Calculations on Hf on La's site next to a vacancy of La in hexagonal La2O3 (space group P-3m1) (charge -3, spin 1/2, about C1 symmetry, nucleus: La with 7 O at 2.39 to 2.74 Å, 3.88 Å from the atom with the most spin) with r2SCAN on HSE06 geometries (remark: not fully relaxed; probably depends on the cell's size; the isotropic part lacks core polarization) yield an isotropic ¹³⁹La hyperfine coupling a of 10.1 MHz and an axial ¹³⁹La hyperfine coupling b (A∥ = a + 2b) of 7.33 MHz.
Calculations on a pair made of a lanthanum atom occupying a hafnium lattice site and a fluorine atom occupying an oxygen lattice site in o-HfO₂ (space group Pca2₁) (charge -1, spin 1/2, on the O site with 3 Hf at a mean 2.10 Å, about C1 symmetry, nucleus: La with 7 O at 2.20 to 2.77 Å and 1 F at 2.47 Å, part of the defect, 3.82 Å from the atom with the most spin) with PBEsol on HSE06 geometries (remark: hardly checked against measurements for such a metal; this charge is never the stable one; the electron may be partly the host's own; the isotropic part lacks core polarization) yield an isotropic ¹³⁹La hyperfine coupling a of 3.33 MHz and an axial ¹³⁹La hyperfine coupling b (A∥ = a + 2b) of 0.92 MHz.